Ca2IrPd3Ga4 (C222) | TM | density of states within about 0.4 eV of the Fermi level 0.428 states/eV per atom
AlB2-type YB2 (P6/mmm) | SG4 | density of states within about 0.4 eV of the Fermi level 0.347 states/eV per atom
ZrTiMoIr (F-43m), Hf substituting for Ti, 1 in 8 | r2SCAN+rVV10 | density of states within about 0.4 eV of the Fermi level 0.725 states/eV per atom
Sn4GeSi9 (Cm), neutral vacancy on the Si sublattice (site 8 of 9), 42-atom supercell | WC (remark: doubtful: a label or description may not fit the structure that was computed) | density of states within about 0.4 eV of the Fermi level 0.176 states/eV per atom
In3Ga3P2Sb4 (Cm), neutral vacancy on the P sublattice (site 1 of 2), 36-atom supercell | DFT (PBEsol) | density of states within about 0.4 eV of the Fermi level 0.238 states/eV per atom
TaNb7 (I4/mmm) | HISS | density of states within about 0.4 eV of the Fermi level 1.161 states/eV per atom
Ti2CuAl (P3m1), neutral vacancy on the Ti sublattice (site 4 of 4), 32-atom supercell | DFT (r2SCAN) | density of states within about 0.4 eV of the Fermi level 0.796 states/eV per atom
Sr3Ca2Al5Sn (P-6m2) | AM05 | density of states within about 0.4 eV of the Fermi level 0.443 states/eV per atom
MgHfNi4 (F-43m), neutral vacancy on the Mg sublattice, 24-atom supercell | N12 | density of states within about 0.4 eV of the Fermi level 0.763 states/eV per atom
Sn2Ge2SSe7 (P3m1) | rev-vdW-DF2 | density of states within about 0.4 eV of the Fermi level 0.289 states/eV per atom
RuSn8 (P-62m) | r2SCAN+SOC | density of states within about 0.4 eV of the Fermi level 0.533 states/eV per atom
Mn4OsSi (P2/m) | DFT (PBEsol) (remark: doubtful: it relaxed to a cell whose proportions differ from the given one's by over 8%) | density of states within about 0.4 eV of the Fermi level 1.151 states/eV per atom | spin polarisation near the Fermi level -0.44 % | largest spin moment on one atom 1.671 μB